Simulation summary

optB88-vdW predicts that a 2D sheet of Hf$_{3}$S$_{2}$SeTe$_{3}$ (P31m) (number of layers: 3) has an energy of cleavage of 0.40 J m⁻².

r²SCAN predicts that NbTaIn$_{2}$O$_{8}$ (P2) has a bulk modulus B of 186 GPa.

PBEsol+SOC gives the (0001) facet of Al$_{4}$Cu$_{2}$Fe (R-3m) (13.2 Å thick layer) (remark: doubtful) a surface energy of 1.61 J m⁻².

MEAM (force field) predicts that the (101) surface of Fe8N (I4/mmm) (4.1 Å film) has a surface energy of 1.99 J m⁻².

HSE predicts that Pt$_{3}$NiCo$_{2}$Cr$_{2}$ (Fmmm) (remark: doubtful: the cell isn't fully relaxed) has a longitudinal wave velocity of the polycrystalline aggregate of 4.141 km/s, a polycrystalline shear wave velocity of 1.809 km/s and an elastic Debye temperature θ$_{D}$ of 251.5 K.

r²SCAN gives Ge replacing O (site 3 of 3) in Ta$_{4}$SrO$_{11}$ (P6$_{3}$22) (site fraction 1/22) an energy of substitution of 8.22 eV.

HSE predicts that Al$_{3}$Pd$_{4}$Zr (R-3m) has an electronic DOS in a window of about ±0.2 eV centered on the Fermi energy of 0.476 states/eV per atom.

GGA-PBEsol gives NiCoRu (I4mm) a longitudinal wave velocity of the polycrystalline aggregate of 6.518 km/s, a polycrystalline shear wave velocity of 3.660 km/s and an elastic Debye temperature θ$_{D}$ of 539.4 K.

MACE-MPA-0 (machine-learned potential) gives the (10-10) facet of InAu$_{2}$Y (P6$_{3}$/mmc) (12.2 Å thick layer) a surface energy of 1.09 J m⁻².

r²SCAN+rVV10 predicts that neutral antisite Cu on the In sublattice in Al$_{4}$InCuO$_{8}$ (F-43m) (56-atom supercell, referenced to the pure elements) has a defect formation energy of 1.28 eV.

HSE12s gives the (100) facet of Al$_{4}$Cu$_{2}$Ir$_{2}$Ru (I-4m2) (4.0 Å thick layer) a calculated VBM–CBM gap of 0.17 eV.

HSE12s predicts that the (110) facet of AgZr$_{2}$Hf (P4/mmm) (8.9 Å thick layer) (remark: doubtful: it includes the strain energy of another functional's geometry) has a surface energy of 1.73 J m⁻².

GGA-PBEsol predicts that a (001)-oriented film of TiZrSi (with a thickness of about 7 Å, orientation given in the ordered crystal's own axes) has a work function of 3.28 eV.

r²SCAN gives the (100) facet of CrP$_{2}$ (C2/m) (14.1 Å thick layer) a surface energy of 1.52 J m⁻².

rev-vdW-DF2 gives HfNa$_{2}$I$_{6}$ (R-3) an enthalpy of formation of -1.37 eV per atom.

LDA predicts that Ge replacing Al (site 2 of 3) in Al$_{5}$Co (P-3m1) (site fraction 1/20) has an electronic DOS in a window of about ±0.4 eV centered on the Fermi energy of 0.514 states/eV per atom, a spin polarization near E$_{F}$ of -14.62 %, a total magnetization of the cell of 1.83 μ_B and a largest atomic spin magnetic moment of 0.519 μ_B.

r²SCAN predicts that Nb replacing W (site 2 of 2) in W$_{3}$HfC$_{4}$ (P-1) (site fraction 1/12) has a lattice parameter a of 3.127 Å, a unit cell dimension b of 5.404 Å, a lattice constant c of 5.479 Å, a mean dopant-site bond length (CN = 6) of 2.235 Å and a relative variation of the volume per atom of 0.649 %.

r²SCAN gives Mg replacing Si in A15 Cr$_{3}$Si (site fraction 1/8) an electronic DOS in a window of about ±0.4 eV centered on the Fermi energy of 0.646 states/eV per atom.

LDA gives CoCuLaP$_{2}$ (I-4m2) (remark: doubtful: it includes the strain energy of another functional's geometry) an enthalpy of formation of -0.91 eV per atom.

PBEsol+DMFT predicts that Ir3Co4Pt (P4mm) has a maximum dynamically screened moment of a d shell in the paramagnetic state of 1.345 μ_B, a largest instantaneous d-shell magnetic moment of 1.788 μ_B and a quasiparticle mass renormalisation of 2.454.

PBEsol+SOC gives Ge replacing Pb (site 1 of 2) in SnPb$_{3}$Se$_{4}$ (Pmn2$_{1}$) (site fraction 1/12) (remark: doubtful: it includes the strain energy of another functional's geometry) an energy of substitution of 0.65 eV.

BEEF-vdW predicts that a neutral vacancy on the S sublattice (site 2 of 2) in ordered Mg$_{0.5}$Hg$_{0.5}$S (Pmc2$_{1}$) (32-atom supercell, referenced to the pure elements) (remark: doubtful: it includes the strain energy of another functional's geometry) has a defect formation energy of 1.89 eV.

MS1 predicts that a sheet of Zr2TaTe6 (C2/m) (1 layer) (remark: doubtful: it includes the strain energy of another functional's geometry) has an enthalpy of formation of -0.68 eV per atom.

r²SCAN predicts that the (11-20) facet of ZnLiNaTe$_{2}$ (P3m1) (13.3 Å thick layer) has a calculated direct gap E$_{g}$,dir of 2.090 eV.

r²SCANh predicts that Si4SeS (P-1) has a calculated VBM–CBM gap of 0.66 eV.

GGA-PBEsol predicts that the (100) surface of SrMgZn (P4/nmm) (9.0 Å film) has a surface energy of 0.68 J m⁻².

r²SCAN gives the (11-20) facet of AlRu$_{4}$Ta$_{3}$ (R-3m) (4.4 Å thick layer) a surface energy of 2.37 J m⁻².

r²SCAN gives the (10-11) facet of In$_{3}$Ti$_{3}$Sc (P6$_{3}$/m) (7.8 Å thick layer) a surface energy of 1.45 J m⁻².

HSE predicts that RbYTl2I6 (R3) has an enthalpy of formation of -1.35 eV per atom.

r²SCAN predicts that Al$_{2}$Pd$_{5}$Mg (Fmmm) has a volume per atom of 14.7 Å3/atom.

MS0 predicts that Ba replacing K in ThLi$_{2}$K$_{2}$S$_{4}$ (C2/m) (site fraction 1/8) (remark: doubtful: the moment doesn't fit the electron count, so bands are partly filled on this k-mesh) has a total magnetization of the cell of 0.776 μ_B and a largest atomic spin magnetic moment of 0.184 μ_B.

GW (G0W0 from PBEsol) predicts that the (10-10) facet of Pb$_{2}$MgS$_{3}$ (P-3m1) (13.8 Å thick layer) has a calculated VBM–CBM gap of 1.79 eV.